Computed values

| Crystal | Symmetry | Method | Result |
|---|---|---|---|
| (112) D022-TiGa₃ surface | - | r2SCAN meta-GGA | adsorption energy of whole CH4 in r2SCAN -0.09 eV |
| Sc4SbTe3 | P63/mmc | r2SCAN meta-GGA | magnetic moment 0.00 μB per atom |
| (211) pyrochlore Cd₂Ta₂O₇ surface | - | r2SCAN meta-GGA | surface energy 1.58 J/m² |
| Cu₅(NH₃)₄(CN)₆ | P2₁/c | r²SCAN+rVV10 | shear modulus 8 GPa; Young's modulus 21 GPa |